When a substitutional carbon impurity at the indium site (CIn) in indium arsenide (InAs) (q = +1) is calculated with HSE06 (partly with r2SCAN force constants) + T-matrix (remark: not checked against measurements; the defect's scattering is probably a little low; a charged defect's resonance can depend on the cell's size; from a small supercell, whose images affect the defect strongly), the lowest resonant phonon-scattering frequency (sharp or broad, from the scattering phase shifts) is 2.7 THz. When the gas-phase protolysis MoBr4 + H2O2 → Mo(OOH)Br3 + HBr is calculated with transition-state theory with Eckart tunneling on PBE0-D3(BJ)//ωB97X-D3(BJ) (remark: the same calculation in ωB97M-V missed its lab check on rates), the log10 of the rate constant in cm³ molecule⁻¹ s⁻¹ (100 °C, high-pressure limit) is -16.3, the log10 of the rate constant in cm³ molecule⁻¹ s⁻¹ (200 °C, high-pressure limit) is -15.7, the log10 of the rate constant in cm³ molecule⁻¹ s⁻¹ (300 °C, high-pressure limit) is -15.4 and the log10 of the rate constant in cm³ molecule⁻¹ s⁻¹ (400 °C, high-pressure limit) is -15.1. When an ordered monolayer of the amine C12H27N (R-NH2 → RNH2*, R = dodecyl) on bare CoSi2(111), ending in a Si-Co-Si trilayer (5.47 molecules per square nanometre, with 2 in the computational cell) is calculated with optB88-vdW on rev-vdW-DF2 geometries (remark: not checked against measurements; not every molecule is bonded to the surface), the reaction energy per molecule (from the uncoated surface and the gas, negative if favourable) is -1.38 eV. We ran B3LYP-D4/C-PCM on TS3 for H2O-mediated Si-O bond rupture in Si(OH)3-OSi(OH)2F, a cluster representing SiO2, in aqueous solution (3 further explicit waters, in pure water, associative path; at this point: Si-O breaks and H transfer) and found that its Si-O distance (bond to the leaving group) is 1.944 Å and its magnitude of the imaginary frequency is 523 cm-1. When the metathesis reaction PtF6 + GeH4 → PtHF5 + GeH3F in the gas phase is calculated with PBE0-D3(BJ)//ωB97X-D3(BJ) (remark: not checked against measurements; a species has a lower, rearranged form; strong spin-orbit coupling is left out), the reaction enthalpy at 298 K is -148.8 kJ/mol. When a substitutional silver impurity at the gallium site (AgGa) in gallium nitride (GaN) (charge -2, atom: N with 3 Ga at 1.86 to 1.87 Å and 1 Ag at 2.26 Å, 2.3 Å from the defect) is calculated with PBEsol ΔSCF on r2SCAN geometries (remark: such values missed their lab check), the core-level N 1s binding-energy shift (relative to the perfect crystal) is -1.66 eV. When an ordered monolayer of the aminosilane C16H21NSi (O-H* + R-SiMe2(NMe2) → O-SiMe2R* + HNMe2, R = biphenyl-4-yl) on 4H-SiC(0001) slab whose top Si atoms each carry one OH (2.44 molecules per square nanometre, with 1 in the computational cell) is calculated with rev-vdW-DF2 (remark: not checked against measurements; on the hexagonally stacked one of this polytype's two terraces), the reaction energy per molecule (from the uncoated surface and the gas, negative if favourable) is -0.37 eV and the reaction energy per area (from the uncoated surface and the gas, negative if favourable) is -0.9 eV/nm². We ran r2SCAN on tungsten substituted for silicon at the Σ11 (113)[1-10] symmetrical tilt grain boundary in fluorite-structured NiSi2 (Γ = 1/0.72 atoms/nm²) (remark: not checked against measurements) and found that its segregation energy from its most stable form, off the lattice sites beside an empty Si site, in bulk NiSi2 (negative if bound) (most stable site) is -0.75 eV. When a Ga atom (with a share of the trapped electrons; neighbours O at 1.83, 1.86 and 1.91 Å; nearest metal In at 2.64 Å; 3.37 Å from the defect) at interstitial H (charge -1; as a hydroxyl; nearest metals In at 2.6 Å, In at 2.8 Å, In at 2.8 Å, In at 2.8 Å and Ga at 2.8 Å) in amorphous oxide of In and Ga in the atomic ratio 2:1 is calculated with LAK on r2SCAN geometries (remark: such values missed their lab check; a learned potential made the glass; metals trap two of the electrons, and in HSE06 such forms are almost never as stable as charge +1; includes a lasting rearrangement of the glass; the sign means little, as η is near 1), the quadrupole coupling C_Q of ⁷¹Ga is 16.3 MHz and the field-gradient asymmetry η is 0.92. When a surface Hf atom (bonded to 6 O, and to C of the adsorbate; 1.6 Å below the adsorbate-free surface's top heavy atom) beside the adsorbed product of the step O-H* + AlMe3 → O-AlMe2* + CH4 on OH-terminated m-HfO2(-111) (terminal OH: 2.3 nm⁻², bridging OH: 2.3 nm⁻²) (adsorbed at a surface density of 0.76 × 10¹⁴ per cm²) is calculated with r2SCAN+rVV10 (remark: the product may have lower forms), the shortest bond length Hf-O is 2.02 Å, the longest bond length Hf-O is 2.26 Å and the bond length Hf-C (to the adsorbate) is 2.85 Å. We ran LAK on r2SCAN geometries on an In atom (bonded to 5 O; to 4 O without the defect; 3.63 Å from the defect) at interstitial H (charge -1; as H on metal; nearest metals Zn at 1.7 Å, Zn at 1.7 Å, Zn at 2.5 Å, Zn at 2.7 Å and In at 3.0 Å) in amorphous multicomponent oxide with In, Ga and Zn cations in a mole ratio of 2:1:3 (remark: such values missed their lab check, which had only other elements; a learned potential made the glass; usually not the lowest form at this charge; includes a lasting rearrangement of the glass) and found that its quadrupole coupling C_Q of ¹¹⁵In is -253 MHz. We ran ωB97M-V//r2SCAN+rVV10 on the reaction SiH4(g) + NH2* → NH(SiH3)* + H2(g) (exchange with a surface group; the molecule's Si atom gives one of its own H atoms to the leaving group, and takes the surface's) at a surface In atom on otherwise H-terminated InN(0001) (θ(H) = 3/4, H adsorbed on a neighbouring In atom, in-plane cell area 1.30 nm²) (remark: not checked against measurements; the surface rearranged as it relaxed) and found that its reaction energy (from the separated reactants to the separated products) is -0.31 eV. When Ia-3 In2O3 with 4.8×10²⁰ Tl atoms/cm³ occupying 1.56% of the In positions (neutral dopants periodically arranged on sites of symmetry 2 with 6-fold oxygen coordination, undoped lattice constants from r2SCAN, SOC omitted) is calculated with LAK on r2SCAN geometries (remark: the same calculation in HSE06 missed its lab check; another form is close in energy, and other methods may prefer it; other states lie between the host-like edges), the calculated change in the band gap on doping (between the host-like band edges) is -0.043 eV. When an oxygen vacancy (V_O) in the vicinity of the β-Ga2O3(-201)/amorphous SiO2 interface (0.4 Å into the amorphous SiO2 from interface 1, total charge 0, reaction: the O vacancy + H2 → 2 H on its cations) is calculated with r2SCAN (remark: one path at one site in one model; only H's modes are counted, with one too many at the saddle; not checked against measurements), the zero-point correction to the forward barrier (with hydrogen) is 0.039 eV, the zero-point correction to the forward barrier (with deuterium) is 0.028 eV, the zero-point correction to the reverse barrier (with hydrogen) is -0.045 eV, the zero-point correction to the reverse barrier (with deuterium) is -0.032 eV, the zero-point correction to the reaction energy (with hydrogen) is 0.084 eV and the zero-point correction to the reaction energy (with deuterium) is 0.059 eV. We ran r2SCAN on the boron-oxygen pair (B_{Ge}–O_{i}) in zinc-blende SiGe [F-43m] (an ordered alloy, charge -1, Cs symmetry, local vibrational mode: the 2nd highest of 11) and found that its harmonic wavenumber is 762 cm-1, its harmonic wavenumber (64-site cell, one k-point) is 765 cm-1, its harmonic wavenumber (¹⁸O in place of ¹⁶O at the defect's O) is 760 cm-1, its harmonic wavenumber (¹⁰B in place of ¹¹B at the defect's B) is 784 cm-1 and its harmonic wavenumber (³⁰Si in place of ²⁸Si at a Si 1.59 Å from the defect's O) is 753 cm-1. When the chlorine-hydrogen pair (Cl_{Se}–H_{i}) in 2H-tungsten diselenide [P6_3/mmc] (2H polytype, at the measured lattice, charge 0, Cs symmetry, local vibrational mode: the 3rd highest of 3, a bend or wag of H across its bonds to W and Cl) is calculated with r2SCAN, the harmonic wavenumber is 657 cm-1 and the harmonic wavenumber (D in place of the defect's H) is 475 cm-1. We ran harmonic transition-state theory on r2SCAN+rVV10//rev-vdW-DF2 on Hf(NH3)I4(ads) → Hf(NH2)I4(ads) + H(ads) on HfN(100) with mixed Hf/N termination (remark: the same calculation in rev-vdW-DF2 missed its lab check on barriers; a much lower path may exist) and found that its log10 of the forward rate constant in s⁻¹ (200 °C) is -5.5, its log10 of the forward rate constant in s⁻¹ (300 °C) is -2.4, its log10 of the forward rate constant in s⁻¹ (400 °C) is -0.3 and its log10 of the backward rate constant in s⁻¹ (300 °C, per site at unit coverages) is -9.2. When the 12 non-hydroxyl O atoms (those within 4 Å of the defect) at interstitial H (charge -1; as a hydroxyl; nearest metals Ga at 2.3 Å, Zn at 2.4 Å, Zn at 2.6 Å, Zn at 2.7 Å and Zn at 3.0 Å) in amorphous Ga-Zn oxide (Ga:Zn = 1:2) is calculated with r2SCAN (remark: not checked against measurements; a learned potential made the glass; metals trap two of the electrons, and in HSE06 such forms are almost never as stable as charge +1; includes a lasting rearrangement of the glass; without the cell's charged background, about 0.2 eV higher per unit of positive charge), the mean initial-state O 1s binding-energy shift (relative to the same atoms without the defect) is 0.09 eV. When a bilayer of H-MoSeTe (Te-Mo-Se from the bottom) on H-MoSeTe (Se-Mo-Te from the bottom) in AbA BcB stacking (sites lettered from the bottom, anions in capitals) is calculated with HSE06 on r2SCAN+rVV10 geometries (remark: not checked against measurements), the splitting of the top two valence bands at K is 40 meV and the mean electrostatic potential at the upper layer's atoms minus the lower's is -27.1 mV. When diffusion of Li along the fcc Rh Σ5 (210)[001] symmetric tilt GB is calculated with RPBE (remark: the same calculation in r2SCAN missed its lab check), the segregation energy from its most stable site in bulk Rh (negative if bound) is -0.24 eV. We ran r2SCAN+rVV10 on r2SCAN geometries on a single interstitial Ir atom in a-Si4O5N2 (EF = E_CBM − Eg/2) (remark: not checked against measurements; a learned potential made the glass) and found that its most stable charge state is 0.00 e. When Al(CH3)3* on Al/Rh-terminated RhAl(110) precovered with 5.9 Cl*/nm² (surface cell area 1.01 nm²) is calculated with rev-vdW-DF2 (remark: the layer rearranges into a higher form than its reference, and a lower one may exist), the shortest bond from adsorbate Al to surface Rh is 2.59 Å, the shortest bond from adsorbate Al to surface Al is 2.68 Å, the shortest bond from adsorbate C to surface Al is 2.34 Å, the shortest bond from adsorbate C to surface Rh is 2.27 Å and the longest Al-C bond length within the adsorbate is 2.19 Å. When an O vacancy with added S near the SiO2/Si(001) interface (model 2) (located in Si, interface 1 at a distance of 0.8 Å) is calculated with HSE06 (remark: one site in one model; not checked against measurements), the binding energy (positive if bound) relative to a free S atom (charge 0 before and after) is 3.89 eV, the binding energy (positive if bound) relative to a free S atom (Fermi level at the VBM of Si) is 3.89 eV, the binding energy (positive if bound) relative to a free S atom (Fermi level at mid-gap of Si) is 3.89 eV and the binding energy (positive if bound) relative to a free S atom (Fermi level at the CBM of Si) is 3.89 eV. We ran one-shot HSE06 on r2SCAN+rVV10 orbitals and geometries on a free-standing (010) slab of polar orthorhombic (Pca21) Hf0.5Zr0.5O2 with 6 cation layers (polar axis c, Hf and Zr in alternate planes, 2×1 cell, bare, doped with 2 La for Hf and 1 O vacancy per 53 Å² cell, dopants in the second cation layer) (remark: not checked against measurements; includes a move of the O vacancy to the surface; the k-mesh can miss a band edge) and found that its ionisation energy (face near the dopants) is 8.15 eV, its ionisation energy (far face) is 8.87 eV, its electron affinity (face near the dopants) is 2.87 eV, its electron affinity (far face) is 3.59 eV and its calculated band gap (counting any surface states) is 5.28 eV. We ran r2SCAN on the hafnium-hafnium pair (HfAl–HfAl) in corundum (alumina) (energetically preferred configuration in each charge state) (remark: the supercell may bias an open shell's anisotropy; not checked against measurements) and found that its lowest principal value of the elastic dipole (positive if it expands the crystal) (charge +1, Fermi level at the valence band top) is 31.1 eV, its middle principal value of the elastic dipole (positive if it expands the crystal) (charge +1, Fermi level at the valence band top) is 35.1 eV and its highest principal value of the elastic dipole (positive if it expands the crystal) (charge +1, Fermi level at the valence band top) is 35.1 eV. We ran RPBE//rev-vdW-DF2 on AlH(CH3)2Cl(ads) → Al(CH3)2Cl(ads) + H(ads) on RuAl(110) with mixed Al/Ru termination (remark: the saddle is mainly another motion than the bond's breaking; further bonds break past the saddle) and found that its activation barrier from the adsorbed reactant is 0.01 eV. We ran HSE06 on interstitial Ga near the a-Al2O3/a-InGaZn4O7 interface (6.7 Å into the amorphous InGaZn4O7 from interface 2, bonded to 5 O at charge +3, Fermi level at the VBM of amorphous InGaZn4O7, against α-Ga) (remark: one site in one model; includes a wider rearrangement of the stack; the defect moves or rebonds away from this site; not converged with the cell's size; a hybrid's energy for a metal is a doubtful reference; not checked against measurements) and found that its formation energy (charge +3) is -8.85 eV. We ran r2SCAN with half a core hole on an O atom (neighbours Ga at 1.89 Å (which has 4 O), In at 2.09 Å (5 O), In at 2.11 Å (5 O)) in amorphous multicomponent oxide with In, Ga and Zn cations in a mole ratio of 2:1:1 (sample 6, generated by quenching, no defect introduced, smeared by 1 eV, energy axis anchored to the peak position measured for ZnO) (remark: not checked against measurements; a learned potential made the glass) and found that its peak cross-section of the O K-edge absorption (1st of 2 peaks) is 0.87 Mb and its peak cross-section of the O K-edge absorption (2nd of 2 peaks) is 1.16 Mb. We ran TASK on r2SCAN+rVV10 geometries on a shorted capacitor of wurtzite Al0.67Sc0.33N (0001) between W(110) electrodes (8 cation planes thick, ordered alloy with zigzag chains of the rarer cation, bcc W strained to fit the film, abrupt single-domain model, with 1 N added for each outermost cation at its top interface, polarized away from the top interface) (remark: not checked against measurements; an electrode reconstructed) and found that its out-of-plane electric field in the film (negative if it opposes the polarization) is -7.2 MV/cm. When an S atom (in C2H5S; bonded to C, and to C of the surface; accepting an H bond from O) of reacted EtSH (split into C3H8S (with CH3 from the slab, with no bond to the surface) and H (on O)) on α-cristobalite SiO2(101) with 4.9 OCH3 per nm² (coverage 0.61 per nm²) is calculated with PBEsol ΔSCF on r2SCAN+rVV10 geometries (remark: not checked against measurements; other products may be lower), the core-level S 2p3/2 binding-energy shift (relative to S bonded to H and C in gaseous EtSH) is -1.03 eV. We ran optB88-vdW//rev-vdW-DF2 on the reaction Ti(CH3)(NH3)Cp2* → Ti(CH3)Cp2* + NH3* on N/Ti-terminated TiN(100) (remark: this method puts whole depositions too far uphill) and found that its reaction energy (each species adsorbed separately) is -0.96 eV. We ran r2SCAN+rVV10 on a gain peak (mostly the N-C stretch of CH3 bonded to N) in the infrared difference spectrum (after less before, reacting groups only, field normal to the surface, 20 cm-1 line width) of the step NMe2* → NMe* + CH3* (earlier: NMe2 is adsorbed alone) on bare molybdenum (110) substrate (cell area 1.1 nm²) (remark: not checked against measurements; the product may have lower forms) and found that its infrared intensity gained (per cell, as that of one line of the same height) is 14 km/mol.